Relaxed structures from a DFT study of interstitial C near the interface of amorphous Al2O3 on amorphous InGa3Zn2O8

They can include metastable forms and reference structures, such as a clean host or a free molecule. Learned potentials proposed many of the starting structures, and made any amorphous part.

A periodic cell (Al52CGa30In10O158Zn20, charge +2), relaxed in r2SCAN:
271
Lattice="11 0 0 0 11 0 0 0 25.3497" pbc="T T T"
Al 0.246 0.729 0.019
O 10.459 2.312 0.278
O 7.796 9.252 0.272
O 0.317 9.902 0.35
In 2.537 3.875 0.413
Zn 7.065 0.045 0.558
Zn 3.552 0.754 0.648
O 5.596 7.086 0.731
Ga 5.907 5.197 0.935
Ga 3.479 7.248 1.022
Ga 9.52 9.026 1.079
O 5.765 3.164 1.172
O 7.993 5.969 1.241
O 1.549 7.641 1.242
O 3.756 5.335 1.321
C 9.002 5.295 1.443
O 8.858 3.97 1.57
In 0.085 6.169 1.556
O 3.01 2.343 1.729
O 3.35 10.145 1.682
O 0.532 0.869 2.005
Zn 1.48 10.009 1.954
O 6.171 0.31 2.24
Zn 10.826 2.756 2.217
O 8.991 10.53 2.179
O 0.869 4.348 2.487
Ga 5.986 2.077 2.588
O 9.919 7.851 2.553
O 4.001 7.822 2.76
O 5.929 5.411 2.902
Zn 4.166 4.545 3.138
O 7.267 8.076 3.225
Ga 10.275 0.253 3.318
Ga 5.675 7.244 3.346
Ga 3.922 9.831 3.407
Ga 2.778 1.976 3.5
O 7.427 2.534 3.63
In 7.291 10.11 3.559
O 0.534 9.871 3.737
O 4.631 2.632 3.819
Zn 7.304 4.433 3.877
O 1.048 6.67 3.894
Ga 0.011 8.149 4.036
O 2.998 0.329 4.148
O 10.109 1.964 4.118
Zn 8.622 7.108 4.088
Ga 1.303 4.766 4.22
Zn 2.921 7.092 4.367
O 5.434 9.756 4.45
O 1.774 2.867 4.726
O 3.149 5.147 4.669
O 8.636 5.394 4.79
O 8.819 10.828 4.88
Ga 8.365 1.722 5.026
O 2.963 8.895 5.019
O 5.106 7.2 5.145
Zn 1.77 10.431 5.249
Ga 5.414 2.523 5.527
O 9.918 7.968 5.521
O 6.16 4.192 5.646
O 6.649 1.176 5.812
Zn 10.788 2.842 5.861
O 0.561 4.683 5.94
Ga 4.595 8.829 5.999
Zn 4.913 5.667 6.215
O 8.856 2.81 6.487
In 2.446 3.818 6.678
In 7.883 4.943 6.742
Zn 10.799 6.324 6.707
In 9.258 9.679 6.705
O 0.565 10.258 6.682
O 4.087 2.454 6.779
O 4.528 10.483 6.961
O 7.185 9.283 7.133
Ga 6.311 10.888 7.128
O 1.469 7.078 7.384
O 0.982 2.401 7.517
O 6.287 6.126 7.62
O 3.748 5.1 7.698
O 9.378 5.807 7.807
O 4.246 8.129 7.819
Ga 0.948 8.729 7.805
Zn 1.498 0.532 7.891
O 9.091 0.271 8.134
O 10.191 8.731 8.412
O 6.24 1.153 8.547
Ga 4.564 1.944 8.482
In 8.146 2.153 8.466
Zn 3.014 6.734 8.676
Ga 3.926 9.873 8.7
O 7.205 4.036 8.78
In 6.237 7.911 8.765
O 2.057 9.688 8.85
Ga 5.458 4.896 8.886
O 3.268 0.794 8.978
Ga 0.424 2.75 9.296
Zn 8.909 5.068 9.521
O 9.677 3.193 9.568
O 4.629 3.334 9.682
O 5.527 9.721 9.668
O 0.331 0.909 9.833
O 1.702 3.991 9.784
O 4.871 6.332 9.945
Ga 9.548 7.88 9.886
Ga 9.674 10.959 9.878
O 7.811 7.349 9.977
Zn 2.03 0.144 10.46
Zn 6.36 0.218 10.554
O 8.23 1.002 10.566
O 10.086 6.282 10.598
O 2.125 7.018 10.554
Ga 3.17 3.375 10.811
O 9.858 9.459 10.972
In 0.875 5.451 11.184
O 3.069 9.816 11.317
O 2.514 1.83 11.57
In 9.17 2.565 11.701
Ga 4.484 6.399 11.758
Zn 7.913 6.366 11.764
O 0.028 3.555 11.95
Ga 2.229 8.326 11.893
O 5.349 1.042 12.009
O 3.526 4.731 12.022
O 8.211 4.456 12.079
O 6.121 6.917 12.4
Zn 3.761 0.131 12.575
O 10.33 1.102 12.836
Ga 1.119 1.59 12.819
Ga 9.889 9.108 12.836
O 3.515 7.483 12.964
O 8.521 7.867 12.983
O 0.67 8.354 13
O 0.68 5.657 13.294
Ga 6.184 1.888 13.373
O 2.004 0.086 13.479
Ga 6.752 8.268 13.53
O 8.033 2.129 13.607
O 5.986 3.702 13.611
Al 0.072 4.078 13.672
O 6.543 10.061 13.744
Al 7.822 4.109 13.79
Zn 4.103 4.159 13.752
O 1.285 2.878 14.086
Al 0.727 7.08 14.278
O 9.714 10.042 14.415
Ga 9.454 0.953 14.592
O 9.554 4.047 14.56
O 7.511 5.612 14.763
Al 3.762 7.517 14.812
O 4.218 5.718 14.999
O 5.512 1.381 15.077
O 5.783 7.627 15.069
O 3.383 9.326 15.06
Al 2.01 10.487 15.12
O 2.112 6.817 15.273
O 10.348 7.298 15.319
Al 6.479 10.865 15.285
O 3.297 3.448 15.49
Al 5.891 5.794 15.596
Al 8.786 6.506 15.708
O 8.071 0.377 15.901
O 10.551 1.916 15.895
Al 1.458 2.522 15.851
Al 2.567 5.146 15.869
Al 9.957 9.013 15.925
O 2.299 0.966 16.024
O 0.685 9.674 16.024
Al 4.799 2.705 16.143
O 0.855 4.298 16.145
O 8.279 8.229 16.066
Al 9.873 3.591 16.379
O 5.85 4.124 16.446
O 5.76 9.832 16.494
Al 6.601 8.229 16.704
Al 4.091 9.396 16.703
O 8.157 2.875 16.919
O 9.051 5.198 16.914
O 4.109 7.681 16.977
O 6.738 6.373 17.148
Al 7.376 4.419 17.323
Al 8.031 1.22 17.468
O 4.36 1.933 17.628
O 2.691 5.339 17.608
O 2.928 10.201 17.634
O 1.598 2.53 17.8
Al 1.175 9.632 17.759
Al 2.728 1.023 17.906
Al 2.944 7.015 18.116
O 10.24 9.126 18.1
O 10.357 3.477 18.239
Al 1.249 4.356 18.215
O 1.452 7.956 18.199
O 6.602 0.621 18.342
O 6.904 8.547 18.432
O 9.413 0.825 18.503
O 0.948 0.206 18.602
Al 10.984 1.812 18.56
O 0.201 5.728 18.722
Al 7.311 6.849 18.891
Al 10.809 7.466 18.938
Al 9.52 5.054 18.972
O 7.588 4.74 19.056
O 9.054 6.863 19.079
Al 5.17 1.534 19.171
Al 6.436 10.056 19.353
Al 9.512 10.249 19.35
O 3.458 0.928 19.656
O 3.561 6.831 19.738
O 4.795 9.353 19.666
O 1.994 4.23 19.971
O 6.025 6.421 20.032
O 6.003 2.887 20.086
O 8.006 10.041 20.231
O 0.51 1.899 20.287
Al 6.182 4.686 20.435
Al 1.042 0.148 20.491
O 5.729 0.433 20.641
Al 4.962 7.809 20.615
O 2.17 9.743 20.601
Al 3.03 5.482 20.714
O 0.228 7.579 20.665
Al 3.842 10.476 20.696
O 9.774 4.748 20.768
O 10.491 10.323 20.784
Al 1.418 3.065 21.175
O 4.44 4.594 21.344
Al 6.542 1.802 21.429
Al 0.17 5.883 21.384
Al 1.813 8.165 21.543
O 6.309 8.46 21.63
O 1.917 6.288 21.805
O 8.265 2.137 21.945
O 7.225 4.761 21.933
O 3.671 8.217 21.896
Al 7.673 9.423 21.859
Al 8.787 3.898 21.97
O 2.765 2.428 22.17
O 1.077 0.351 22.297
O 0.643 4.087 22.333
Al 4.177 3.381 22.61
Al 10.724 10.108 22.588
O 3.912 10.94 22.57
O 9.176 8.98 22.692
O 5.667 2.42 22.829
O 7.115 10.896 22.885
O 10.358 6.231 22.971
Al 2.478 0.904 23.082
O 0.906 8.793 23.113
Al 8.447 1.005 23.36
Al 6.66 5.649 23.377
O 5.116 6.359 23.427
Al 4.264 7.841 23.48
Al 5.387 10.713 23.529
Al 9.382 7.506 23.64
O 9.324 3.97 23.706
Al 10.947 4.741 23.748
O 9.983 0.31 23.829
O 7.704 6.99 23.983
O 5.424 9.069 24.188
O 4.025 3.413 24.378
Al 5.752 2.691 24.718
O 6.624 4.411 24.666
O 2.952 7.903 24.667
O 1.967 1.005 24.768
O 7.664 1.765 24.813
O 5.263 0.823 24.941
Al 1.115 8.365 24.886
Al 6.645 8.046 25.02
O 0.895 4.964 25.167
O 10.28 7.727 25.158
Ga 8.856 3.102 25.26

A periodic cell (Al52CGa30In10O158Zn20), relaxed in r2SCAN:
271
Lattice="11 0 0 0 11 0 0 0 25.3497" pbc="T T T"
Ga 8.206 3.693 0.037
O 7.851 9.373 0.209
O 0.3 9.934 0.279
In 2.55 3.923 0.476
Zn 7.385 0.257 0.674
Zn 3.629 0.671 0.656
O 5.643 7.223 0.727
O 8.152 5.593 0.801
Ga 9.581 9.146 0.931
Ga 5.68 5.283 0.991
Ga 3.498 7.344 0.968
O 3.787 5.477 1.11
O 5.908 3.222 1.18
O 1.559 7.751 1.188
In 0.134 6.193 1.351
O 9.03 3.245 1.627
O 0.327 1.042 1.735
O 3.086 2.28 1.671
Zn 10.929 2.932 1.677
C 9.001 5.714 1.728
O 3.303 10.114 1.716
Zn 1.452 9.73 1.887
O 8.926 10.654 2.121
O 6.196 0.374 2.214
O 1.047 4.375 2.32
O 9.87 8.004 2.385
Ga 6.033 2.135 2.629
O 3.941 7.832 2.765
O 5.997 5.526 2.87
Ga 10.275 0.422 3.139
O 7.244 8.063 3.283
Ga 2.842 2.035 3.448
Zn 8.544 3.929 3.361
Zn 8.408 6.584 3.431
Ga 5.614 7.303 3.362
Ga 3.854 9.882 3.44
In 7.268 10.088 3.517
O 0.423 9.924 3.602
O 0.926 6.7 3.794
O 7.333 2.495 3.887
O 4.664 2.579 3.882
Zn 4.775 4.603 3.962
Ga 10.791 8.167 3.964
O 2.905 0.374 4.131
Ga 1.324 4.781 4.102
O 10.036 1.881 4.284
Zn 2.78 7.149 4.288
O 5.388 9.795 4.433
O 1.807 2.933 4.634
O 3.111 5.241 4.728
O 8.73 5.213 4.748
O 2.899 8.93 5.016
O 8.663 10.717 4.956
Zn 1.619 10.439 5.142
Ga 8.329 1.573 5.189
O 5.083 7.242 5.176
Ga 5.433 2.464 5.61
O 10.038 8.008 5.609
O 5.876 4.251 5.705
O 0.535 4.697 5.833
Zn 10.701 2.913 5.872
Ga 4.546 8.862 5.985
O 6.632 1.158 6.053
Zn 4.763 5.872 6.413
O 8.787 2.802 6.564
In 2.425 3.852 6.588
In 7.751 4.904 6.574
Zn 10.691 6.309 6.574
In 9.135 9.586 6.705
O 0.542 10.301 6.678
O 4.012 2.413 6.788
O 4.497 10.454 7.01
O 7.092 9.195 7.226
Ga 6.281 10.825 7.312
O 1.347 7.039 7.417
O 0.946 2.443 7.478
O 9.243 5.788 7.674
O 6.252 6.09 7.674
Ga 0.863 8.726 7.728
Zn 1.503 0.563 7.794
O 3.64 5.086 7.789
O 4.178 8.066 7.818
O 8.914 0.226 8.128
Ga 4.458 1.913 8.494
In 8.063 2.15 8.515
O 10.135 8.798 8.452
O 6.137 1.135 8.682
Zn 2.858 6.72 8.704
Ga 3.842 9.797 8.711
O 7.133 4.009 8.815
In 6.172 7.866 8.811
O 3.154 0.747 8.941
Ga 5.405 4.853 8.924
O 1.991 9.58 8.864
Ga 0.374 2.733 9.245
Zn 8.843 5.075 9.388
O 9.645 3.205 9.585
O 4.548 3.296 9.701
O 5.454 9.696 9.682
O 0.248 0.89 9.777
O 1.623 3.959 9.835
Ga 9.604 10.922 9.839
Ga 9.515 7.883 9.898
O 4.868 6.303 9.99
O 7.775 7.371 10.014
Zn 1.9 0.046 10.389
O 10.027 6.244 10.534
Zn 6.309 0.213 10.57
O 8.204 0.998 10.588
O 2.067 6.947 10.592
Ga 3.099 3.351 10.833
O 9.829 9.455 10.992
In 0.769 5.398 11.219
O 3.005 9.794 11.291
O 2.472 1.755 11.518
In 9.18 2.574 11.711
Zn 7.909 6.333 11.753
Ga 4.485 6.361 11.788
Ga 2.207 8.286 11.88
O 5.324 1.026 12.044
O 3.533 4.686 12.047
O 0.013 3.537 12.076
O 8.18 4.437 12.097
O 6.123 6.889 12.433
Zn 3.689 0.156 12.504
O 10.306 1.038 12.816
Ga 1.081 1.542 12.776
Ga 9.885 9.107 12.85
O 3.518 7.48 12.959
O 8.539 7.835 13.001
O 0.661 8.34 13.001
O 0.7 5.653 13.316
Ga 6.195 1.86 13.391
O 1.983 0.044 13.474
Ga 6.774 8.246 13.541
O 8.04 2.106 13.617
O 5.994 3.672 13.657
Zn 4.112 4.12 13.763
Al 7.832 4.095 13.805
O 6.594 10.043 13.76
Al 0.18 4.069 13.852
O 1.393 2.783 14.035
Al 0.742 7.082 14.287
O 9.735 10.021 14.443
Ga 9.468 0.932 14.583
O 9.547 4.026 14.569
O 7.517 5.609 14.771
Al 3.781 7.519 14.8
O 4.227 5.713 14.991
O 5.538 1.363 15.105
O 5.792 7.623 15.082
O 3.424 9.318 15.079
Al 2.052 10.479 15.118
O 2.136 6.842 15.28
O 10.374 7.29 15.341
Al 6.505 10.848 15.299
O 3.332 3.441 15.508
Al 5.9 5.798 15.604
Al 8.804 6.504 15.701
Al 1.531 2.519 15.807
O 0.863 4.309 15.848
Al 2.57 5.152 15.841
O 8.095 0.376 15.903
O 10.581 1.914 15.872
O 2.349 0.958 16.027
Al 9.993 9.003 15.957
O 0.733 9.665 16.02
O 8.302 8.221 16.074
Al 4.839 2.704 16.153
Al 9.861 3.575 16.359
O 5.866 4.135 16.461
O 5.79 9.814 16.506
Al 6.633 8.221 16.727
Al 4.125 9.371 16.728
O 8.165 2.882 16.936
O 9.054 5.195 16.907
O 4.131 7.659 17.012
O 6.747 6.379 17.16
Al 7.387 4.436 17.339
Al 8.051 1.222 17.463
O 4.403 1.956 17.648
O 2.67 5.313 17.588
O 2.975 10.211 17.639
O 1.647 2.587 17.749
Al 1.228 9.642 17.751
Al 2.78 1.039 17.899
Al 2.952 6.987 18.131
O 10.277 9.137 18.07
O 10.42 3.49 18.17
O 1.495 7.976 18.213
O 6.628 0.626 18.317
Al 1.289 4.356 18.32
O 9.458 0.834 18.464
Al 0.02 1.822 18.504
O 0.22 5.753 18.55
O 6.942 8.551 18.452
O 0.997 0.236 18.555
Al 9.567 5.079 18.925
Al 7.348 6.85 18.913
Al 10.852 7.454 18.928
O 7.614 4.792 19.06
O 9.094 6.885 19.063
Al 5.23 1.561 19.196
Al 9.554 10.263 19.32
Al 6.474 10.073 19.375
O 4.814 9.372 19.624
O 3.496 0.949 19.655
O 3.552 6.81 19.763
O 6.061 2.923 20.098
O 1.966 4.27 20.051
O 6.047 6.449 20.056
O 0.553 1.918 20.224
O 8.063 10.094 20.207
Al 1.08 0.173 20.455
Al 6.246 4.709 20.48
O 5.818 0.474 20.615
O 9.899 4.717 20.648
O 0.29 7.515 20.648
Al 4.996 7.844 20.605
O 2.19 9.759 20.561
O 10.54 10.333 20.746
Al 3.868 10.477 20.664
Al 3.036 5.506 20.808
Al 1.371 3.058 21.225
O 4.462 4.602 21.372
Al 6.663 1.842 21.452
Al 0.147 5.853 21.519
Al 1.822 8.169 21.512
O 6.346 8.593 21.568
O 1.903 6.272 21.914
O 3.683 8.243 21.852
Al 7.712 9.559 21.864
O 8.339 2.344 21.971
O 7.292 4.89 21.966
Al 8.983 4.242 22.12
O 2.755 2.451 22.196
O 1.101 0.409 22.252
O 0.499 4.008 22.391
O 4.002 10.952 22.476
Al 4.191 3.38 22.629
Al 10.728 10.175 22.569
O 9.881 6.066 22.741
O 9.197 9.058 22.691
O 7.211 0.079 22.846
O 5.678 2.424 22.812
Al 2.563 0.848 23.027
O 0.916 8.836 23.024
Al 8.54 1.294 23.415
Al 6.625 5.763 23.367
O 5.068 6.426 23.387
Al 9.331 7.486 23.547
Al 4.28 7.942 23.454
Al 5.473 10.822 23.496
O 10.047 0.46 23.846
O 9.336 3.835 23.912
O 7.636 7.112 23.97
Al 0.111 4.021 24.081
O 5.463 9.161 24.117
O 4.033 3.406 24.392
O 6.564 4.454 24.626
O 2.968 8.041 24.623
O 2.171 0.597 24.69
Al 5.699 2.648 24.723
Al 1.124 8.4 24.779
O 5.258 0.861 24.917
O 7.648 1.898 24.856
O 1.042 5.191 24.995
O 10.325 7.749 24.993
Al 6.66 8.193 25.019
O 0.526 2.619 25.07
Al 0.453 0.785 25.222

A periodic cell (Al52CGa30In10O158Zn20), relaxed in r2SCAN:
271
Lattice="11 0 0 0 11 0 0 0 25.3497" pbc="T T T"
O 9.306 5.184 0.109
O 7.871 9.359 0.231
O 0.359 10.051 0.273
In 2.458 3.888 0.368
Zn 7.406 0.237 0.64
Zn 3.602 0.726 0.667
O 5.647 7.166 0.676
Ga 5.522 5.204 0.929
Ga 3.566 7.399 0.942
Ga 9.639 9.209 0.932
O 5.807 3.156 1.145
O 3.681 5.492 1.095
C 9.4 5.726 1.244
O 1.665 7.926 1.22
In 0.46 6.292 1.53
O 8.878 3.117 1.625
O 0.332 1.133 1.741
O 3.054 2.333 1.669
Zn 10.826 3.014 1.693
O 3.362 10.146 1.698
Zn 1.484 9.896 1.899
O 8.959 10.698 2.095
O 6.215 0.345 2.184
O 1.027 4.354 2.395
O 9.865 8.073 2.429
Ga 6 2.094 2.603
Zn 8.408 6.59 2.725
O 5.983 5.464 2.775
O 4.007 7.848 2.751
Ga 10.294 0.466 3.134
O 7.238 8.043 3.111
Zn 8.368 3.958 3.243
Ga 5.655 7.244 3.343
Ga 2.82 2.059 3.443
Ga 3.919 9.902 3.419
In 7.313 10.051 3.46
O 0.436 9.974 3.614
O 0.954 6.747 3.767
O 7.272 2.484 3.895
O 4.652 2.572 3.87
Zn 4.745 4.589 3.913
Ga 10.779 8.21 3.996
O 2.918 0.38 4.09
Ga 1.339 4.781 4.146
Zn 2.818 7.179 4.246
O 10.044 1.895 4.303
O 8.641 5.423 4.357
O 5.448 9.82 4.43
O 1.83 2.939 4.688
O 3.122 5.278 4.711
O 8.662 10.725 4.927
O 2.962 8.939 4.998
Zn 1.669 10.436 5.142
Ga 8.336 1.593 5.167
O 5.176 7.239 5.161
Ga 5.482 2.487 5.575
O 5.899 4.292 5.622
O 10.174 8.084 5.695
O 0.54 4.735 5.848
Zn 10.708 2.938 5.878
Ga 4.616 8.873 5.956
O 6.678 1.201 6.099
In 7.791 5.065 6.262
Zn 4.782 5.885 6.408
O 8.752 2.933 6.478
In 2.446 3.854 6.619
Zn 10.767 6.356 6.634
In 9.16 9.64 6.695
O 0.622 10.345 6.704
O 4.071 2.448 6.778
O 4.538 10.466 6.993
O 7.133 9.211 7.234
Ga 6.319 10.844 7.33
O 0.945 2.486 7.478
O 9.2 5.804 7.522
O 1.357 7.075 7.514
O 6.306 6.048 7.646
Zn 1.535 0.627 7.795
O 3.658 5.107 7.775
O 4.234 8.066 7.77
Ga 0.88 8.779 7.765
O 8.929 0.317 8.058
In 8.052 2.237 8.446
Ga 4.48 1.923 8.486
O 10.142 8.922 8.501
O 6.156 1.155 8.695
Zn 2.918 6.745 8.724
Ga 3.878 9.797 8.678
In 6.202 7.85 8.78
O 3.169 0.754 8.925
Ga 5.447 4.851 8.939
O 2.053 9.536 8.925
O 7.131 4.018 9.038
Ga 0.369 2.751 9.259
Zn 8.793 5.144 9.275
O 9.641 3.233 9.529
O 0.274 0.888 9.742
O 4.53 3.304 9.691
O 5.483 9.693 9.659
O 1.647 3.962 9.817
Ga 9.622 10.926 9.77
Ga 9.533 7.917 9.918
O 4.87 6.32 9.959
O 7.811 7.311 9.976
Zn 1.931 0.05 10.391
O 10.119 6.249 10.358
Zn 6.321 0.225 10.568
O 8.224 0.979 10.555
O 2.183 6.944 10.657
Ga 3.101 3.343 10.839
O 9.809 9.478 11.002
In 0.801 5.425 11.169
O 3.012 9.819 11.351
O 2.46 1.763 11.553
In 9.131 2.575 11.655
Zn 7.832 6.312 11.737
Ga 4.409 6.389 11.757
Ga 2.214 8.316 11.936
O 5.324 1.027 12.046
O 10.984 3.537 11.966
O 3.518 4.689 12.047
O 8.211 4.46 12.133
O 6.068 6.903 12.402
Zn 3.692 0.17 12.557
O 10.294 1.089 12.834
Ga 1.08 1.545 12.822
Ga 9.85 9.098 12.848
O 3.5 7.479 13.011
O 8.498 7.83 12.967
O 0.636 8.328 13.005
O 0.644 5.639 13.283
Ga 6.178 1.866 13.4
O 1.97 0.06 13.521
Ga 6.732 8.232 13.536
O 8.024 2.115 13.614
O 5.982 3.679 13.657
Al 0.063 4.051 13.688
Zn 4.106 4.149 13.771
Al 7.821 4.088 13.822
O 6.56 10.029 13.77
O 1.293 2.85 14.067
Al 0.716 7.052 14.277
O 9.714 10.02 14.432
Ga 9.444 0.941 14.589
O 9.547 4.034 14.585
O 7.5 5.597 14.788
Al 3.754 7.502 14.855
O 4.213 5.701 15.03
O 5.511 1.354 15.105
O 5.788 7.605 15.097
O 3.388 9.309 15.1
Al 2.017 10.468 15.162
O 2.096 6.791 15.282
O 10.343 7.274 15.32
Al 6.479 10.837 15.307
O 3.3 3.426 15.499
Al 5.887 5.777 15.629
Al 8.787 6.482 15.722
Al 1.457 2.513 15.843
O 8.073 0.364 15.905
O 10.553 1.905 15.885
Al 2.556 5.123 15.883
Al 9.967 8.987 15.933
O 2.295 0.962 16.042
O 0.856 4.281 16.1
O 8.292 8.207 16.089
O 0.687 9.647 16.054
Al 4.8 2.687 16.161
Al 9.872 3.576 16.39
O 5.848 4.107 16.479
O 5.766 9.799 16.516
Al 6.621 8.207 16.732
Al 4.097 9.37 16.75
O 8.157 2.861 16.927
O 9.036 5.18 16.928
O 4.088 7.649 16.989
O 6.732 6.357 17.181
Al 7.377 4.399 17.357
Al 8.036 1.206 17.475
O 4.357 1.921 17.644
O 2.695 5.307 17.623
O 2.917 10.195 17.634
O 1.605 2.539 17.809
Al 1.173 9.613 17.796
Al 2.724 1.018 17.919
Al 2.939 6.982 18.146
O 10.266 9.107 18.143
O 10.365 3.467 18.234
O 6.606 0.607 18.326
Al 1.25 4.35 18.253
O 1.473 7.951 18.264
O 9.437 0.824 18.483
O 6.933 8.526 18.456
O 0.954 0.212 18.603
Al 10.994 1.816 18.575
O 0.188 5.738 18.584
Al 7.329 6.83 18.929
Al 9.551 5.054 18.974
Al 10.825 7.429 18.998
O 7.598 4.723 19.087
O 9.064 6.848 19.116
Al 5.177 1.519 19.186
Al 6.451 10.034 19.378
Al 9.546 10.264 19.356
O 4.782 9.32 19.583
O 3.443 0.906 19.661
O 3.568 6.799 19.759
O 1.932 4.27 20.04
O 5.995 2.853 20.12
O 6.047 6.408 20.072
O 8.043 10.094 20.213
O 0.529 1.911 20.293
Al 1.078 0.16 20.488
Al 6.194 4.655 20.48
O 5.721 0.386 20.59
Al 4.994 7.814 20.593
O 2.165 9.723 20.576
O 9.859 4.723 20.736
O 0.243 7.46 20.73
Al 3.856 10.426 20.664
Al 3.024 5.489 20.776
O 10.522 10.341 20.791
Al 1.383 3.072 21.252
O 4.453 4.595 21.345
Al 6.587 1.695 21.453
Al 1.816 8.149 21.541
O 6.356 8.58 21.539
Al 0.193 5.785 21.617
O 8.291 2.193 21.735
O 3.706 8.252 21.846
Al 8.834 3.935 21.933
O 1.957 6.286 21.918
Al 7.713 9.56 21.876
O 7.267 4.811 21.977
O 2.793 2.442 22.173
O 1.119 0.387 22.284
O 0.603 4.059 22.446
O 3.989 10.924 22.494
Al 4.207 3.393 22.614
Al 10.724 10.186 22.604
O 9.199 9.039 22.717
O 7.165 0.106 22.794
O 5.694 2.435 22.818
Al 2.579 0.869 23.025
O 0.92 8.843 23.048
O 10.141 5.997 23.054
Al 8.629 1.482 23.375
Al 6.694 5.755 23.381
O 5.129 6.399 23.357
Al 4.318 7.907 23.43
Al 5.468 10.773 23.493
Al 9.427 7.492 23.615
O 9.248 3.443 23.652
O 10.044 0.514 23.843
O 7.72 7.081 24.007
Al 10.91 4.368 24.065
O 5.51 9.116 24.103
O 4.07 3.456 24.381
O 3.008 8.055 24.598
O 2.152 0.814 24.698
Al 5.663 2.565 24.718
O 7.567 1.859 24.809
O 6.655 4.552 24.754
Al 1.169 8.477 24.804
O 5.202 0.817 24.896
O 1.094 5.318 25.034
Al 6.701 8.169 25.022
O 0.384 2.823 25.094
O 10.372 7.869 25.058
Al 0.424 0.94 25.205
Ga 8.21 3.585 25.323
